Computed values

compound	space group	functional	remark	mixing energy relative to Sc<sub>3</sub>RuPt<sub>2</sub> and Zr<sub>3</sub>RuPt<sub>2</sub> in the P4/mmm structure [meV per atom]
tetragonal Pt<sub>4</sub>Ru<sub>2</sub>Sc<sub>3</sub>Zr<sub>3</sub>	I4/mmm, #139	HSE06	doubtful	-5.011